With r²SCAN, we obtain for La₂ScPd₃Al₄ in P4̄m2 a reflectance (450 nm) of 51 %, a reflectance (550 nm) of 54 %, a reflectance (633 nm) of 60 % and a reflectance (650 nm) of 61 %.
With r²SCAN, we obtain for Mg₃ZrCu₈ in P3m1 a reflectance (450 nm) of 62 %, a reflectance (550 nm) of 68 %, a reflectance (633 nm) of 70 % and a reflectance (650 nm) of 70 %.
Calculations on Y₂CuIn in Fm3̄m with r²SCAN yield a reflectance (450 nm) of 46 %, a reflectance (550 nm) of 45 %, a reflectance (633 nm) of 49 % and a reflectance (650 nm) of 50 %.
Calculations on Hf₃TaB₄ in Pm with r²SCAN yield a reflectance (450 nm) of 45 %, a reflectance (550 nm) of 46 %, a reflectance (633 nm) of 45 % and a reflectance (650 nm) of 44 %.
With r²SCAN, we obtain for SrPtP in P2₁3 a reflectance (450 nm) of 44 %, a reflectance (550 nm) of 40 %, a reflectance (633 nm) of 34 % and a reflectance (650 nm) of 37 %.
With r²SCAN, we obtain for LaRhPdSb₂ in P4/nmm a reflectance (450 nm) of 39 %, a reflectance (550 nm) of 42 %, a reflectance (633 nm) of 39 % and a reflectance (650 nm) of 40 %.
With r²SCAN, we obtain for Hf₃Pd₅ in P4/mmm a reflectance (450 nm) of 36 %, a reflectance (550 nm) of 35 %, a reflectance (633 nm) of 37 % and a reflectance (650 nm) of 37 %.
With r²SCAN, we obtain for Ta₄Nb₂Mo in P1̄ a reflectance (450 nm) of 51 %, a reflectance (550 nm) of 52 %, a reflectance (633 nm) of 54 % and a reflectance (650 nm) of 55 %.
With r²SCAN, we obtain for SrAg₄In in F4̄3m a reflectance (450 nm) of 69 %, a reflectance (550 nm) of 74 %, a reflectance (633 nm) of 70 % and a reflectance (650 nm) of 69 %.
Calculations on ScNi in Pnma with r²SCAN yield a reflectance (450 nm) of 48 %, a reflectance (550 nm) of 54 %, a reflectance (633 nm) of 60 % and a reflectance (650 nm) of 60 %.
With r²SCAN, we obtain for IrGa₃ in Cmcm a reflectance (450 nm) of 48 %, a reflectance (550 nm) of 50 %, a reflectance (633 nm) of 51 % and a reflectance (650 nm) of 52 %.
With r²SCAN, we obtain for Zr4Os2C in Fd-3m a reflectance (450 nm) of 50 %, a reflectance (550 nm) of 57 %, a reflectance (633 nm) of 60 % and a reflectance (650 nm) of 60 %.